* Hf6InN in R-3, (11-20) slab, 8.4 Å slab: r²SCAN surface energy 2.1 J/m2
* BaGa2Ge2 in Cmcm, (110) slab, 12.2 Å slab: r²SCAN surface energy 0.8 J/m2
* YSc2N3 in P4/nmm, (100) slab, 6.5 Å slab: MACE-MPA-0 (machine-learned potential) surface energy 1.9 J/m2
* LaYPd2In4 in Amm2, (010) slab, 4.6 Å slab: GGA-PBEsol surface energy 1.1 J/m2
* HfCoNiGa in F-43m, (110) surface, 6.3 Å film: r²SCAN+rVV10 (remark: doubtful: it includes the strain energy of another functional's geometry) surface energy 2.3 J/m2
* ramsdellite TiO2, (100) slab, 14.1 Å slab: r²SCAN surface energy 0.7 J/m2 [measured: TiO2 (rutile, P42/mnm): mean surface energy = 2.2 J/m² (surface enthalpy)]
* Zr2NbAu in P4/mmm, (110) slab, 9.7 Å slab: rev-vdW-DF2 (remark: doubtful: it includes the strain energy of another functional's geometry) surface energy 1.9 J/m2
* K4AgCl5 in I4, (100) slab, 4.8 Å slab: PBEsol+D3 (remark: doubtful: it includes the strain energy of another functional's geometry) surface energy 0.4 J/m2
* Ba2Ag in P-3m1, (10-10) slab, 16.4 Å slab: r²SCAN+SOC surface energy 0.4 J/m2
* Ca3HfZr2N6 in C2/m, (100) slab, 14.1 Å slab: HSEsol (remark: doubtful: it includes the strain energy of another functional's geometry) surface energy 1.1 J/m2
* V5Sn in Cmmm, (100) surface, 6.5 Å film: GGA-PBEsol surface energy 2.4 J/m2
* YPt2Sn in P63/mmc, (10-10) slab, 7.8 Å slab: HSE (remark: doubtful: it includes the strain energy of another functional's geometry) surface energy 1.8 J/m2